Computed values

Within r²SCAN molecular dynamics, the recoil ejection of SiH from the surface of Si(100)-2×1 fully covered by H-Si-Si-H dimers (kick 25° from the outward normal at a random open azimuth to the group SiH as a whole, which has 3 Si-Si bonds to the surface and whose Si lies 1.39 Å below the highest atom, 1.18 nm² cell at 0 K, one trajectory after a recoil of 9.44 eV) is found to have a potential energy gained by the system at time 124.85 fs of 7.40 eV, a potential energy gained by the system at time 175.49 fs of 7.47 eV and a potential energy gained by the system at time 232.69 fs of 7.68 eV.
An In atom (neighbours O at 2.08, 2.13, 2.16, 2.20 and 2.23 Å; nearest metal In at 3.08 Å; 4.96 Å from the defect) at an O vacancy holding one H (charge 0; as H on metal; the missing O was bonded to 3 In; nearest metals In at 2.1 Å, In at 2.5 Å, In at 2.5 Å, In at 3.3 Å and In at 3.6 Å) in In₂O₃ (amorphous) was studied in HSE06 on r²SCAN geometries (remark: a learned potential made the glass; it may ionize in a larger cell; this form is never the stable one in HSE06), where its local s spin magnetization inside the PAW sphere equals 0.004 electrons, its p component of the local spin magnetization in the PAW sphere equals 0.002 electrons and its d-projected spin population within the atomic PAW sphere equals 0.001 electrons.
Al(N(CH3)2)2Cp adsorbed on Al/Co-terminated CoAl(110) was studied in r²SCAN+rVV10//rev-vdW-DF2 (remark: the same calculation in rev-vdW-DF2 missed its lab check on binding energies; the program warned about an electronic state; the slab's lower magnetic state isn't used), where its harmonic Gibbs free energy of adsorption at 10 Pa and 200 °C equals -2.29 eV, its harmonic Gibbs free energy of adsorption at 10 Pa and 300 °C equals -1.93 eV and its harmonic Gibbs free energy of adsorption at 10 Pa and 400 °C equals -1.58 eV.
the Mo(CO)₃(OH₂)⁻ + CO channel of dissociative attachment to Mo(CO)₄(OH₂) in the gas phase was studied in B2GP-PLYP-D3(BJ)//ωB97X-D3(BJ) (remark: not checked against measurements), where its 0 K thermochemical threshold energy equals 0.63 eV.
The reaction Ru(EtCp)(NC4H4) → C11H12NRu* + H* (by C-H scission; Ru(EtCp)(NC4H4) = (ethylcyclopentadienyl)(pyrrolyl)ruthenium) on bare C54-TiSi2(001) (1.57 nm² cell) was studied in optB88-vdW//r²SCAN+rVV10 (remark: r2SCAN+rVV10 missed its lab check on barriers; its electronic state is in doubt; the adsorbed molecule has a nearly broken bond; the slab has a lower form), where its Ea from the adsorbed state equals 1.00 eV.
The reaction O-H* + Hf(OtBu)4 → O-Hf(OtBu)3* + tBuOH (Hf(OtBu)4 = tetrakis(tert-butoxo)hafnium) at a full inhibitor layer of (dimethylamino)trimethylsilane (bound by SiMe3(NMe2) + H* → SiC3H9* + C2H7N; 2.8 per nm²) on a-SiO₂ with an OH site density of 4.1 sites/nm² (supercell area 1.45 nm², p_gas = 10 Pa) was studied in transition-state theory on optB88-vdW//r²SCAN+rVV10 (remark: not checked against measurements; from a constrained structure, not a true saddle; one patch of a glass that a learned potential made; the slab has a lower form; with estimated vibrations), where its log10 of net reaction events per site per second at 150 °C, disregarding competing reactions equals -21.6, its log10 of net reaction events per site per second at 250 °C, disregarding competing reactions equals -19.1 and its log10 of net reaction events per site per second at 350 °C, disregarding competing reactions equals -17.3.
Within ωB97M-V//ωB97X-D3(BJ), the dissociation of Si(CF₃)Cl⁺ into SiCl and CF₃⁺ in the gas phase (remark: not checked against measurements) is found to have a fragmentation energy at 0 K of 2.44 eV.
the aqueous cleavage of the Si-N bond of Si(NHSiH3)2F-NHSiH3 (a cluster model of silicon nitride) by HF with H3O⁺ (3 further explicit waters, etchant at 1 mol/L, its parts already together, an alternative to the lowest path found, associative path) was studied in LC-ωPBE-D3(BJ)/SMD//B3LYP-D4 (remark: this method missed its lab check; ωB97M-V's Si-N barriers are far below those from measured etch rates), where its ΔG‡ at 25 °C (maximum rise in G from the reactants or any prior minimum) equals 43.8 kJ/mol.
Ni on Si's site in NiSi [Pnma] was studied in r²SCAN, where its relaxation volume V_rel calculated with a supercell of 96 lattice sites equals -1.8 Å^3 and its net atomic charge of antisite Ni from Bader analysis equals -0.09 e.
Within HSE06 + Boltzmann transport with a constant mean free path, Pd3Bi2S2 [I213] (r2SCAN structure) (remark: not checked against measurements) is found to have a [ρ(B) − ρ(0)]/ρ(0) (orbital, B ⊥ J, mean of three axes, Bλ = 100 T nm) of 0.92 %, a [ρ(B) − ρ(0)]/ρ(0) (orbital, B ⊥ J, mean of three axes, Bλ = 1000 T nm) of 41 %, an orbital magnetoresistance with field parallel to current (average of three axes, B times mean free path = 100 T nm) of 0.54 % and an orbital magnetoresistance with field parallel to current (average of three axes, B times mean free path = 1000 T nm) of 20 %.
Within r²SCAN, the hcp Ru(0001) / 2 atomic planes of hcp Ti(0001) / hcp Ru(0001) junction (bottom/middle/top, surface cell ratio 16:13:16, ε_max = 1.5%, in-plane rotation of close-packed rows between adjacent crystals 14° (lower interface), 14° (upper interface)) (remark: an idealized interface; a layer is distorted or partly rebuilt) is found to have an interlayer spacing at the bottom Ru/Ti interface of 2.15 Å and a d_min(Ru–Ti) between the lower Ru and the Ti of 2.31 Å.
Within HSE, oxygen interstitial (O_i) in a-InGaZnO₄ quenched at a rate of 3 K/ps (at a site where it rests at charge 0 as a peroxide ion, with O bonded to Zn at 1.97 Å, Ga at 2.11 Å, In at 2.29 Å, and O bonded to Zn at 2.08 Å, Zn at 2.14 Å, Fermi level at the conduction band minimum, against ½O2) (remark: a learned potential made the glass; not checked against measurements, and a related check on crystals missed; one site in one model) is found to have a ΔEf (charge -2) of -0.94 eV.